| Crystal | Space group | System | Functional | Remark | Substitution energy [eV] |
|---|---|---|---|---|---|
| ordered W0.5Mo0.5STe | R3m | Bi-for-S substitution (Bi_{S}) (next to 3 Mo), 1 in every 8 substituted | mBEEF | doubtful: it includes the strain energy of another functional's geometry | 2.07 |
| Y-Ag compound Y4Ag | I4/m | Au-for-Ag substitution (Au_{Ag}), 1 in every 5 substituted | DFT-PBEsol | - | -1.09 |
| ordered Ge0.125Si0.875 | Pmn21 | Sn-for-Ge substitution (Sn_{Ge}), 1 in every 4 substituted | AM05 | doubtful: it includes the strain energy of another functional's geometry | 0.52 |
| BaBi2Al2O7 | R32 | Sn substituting for Bi, 1 in 8 | DFT-PBEsol | - | 0.36 |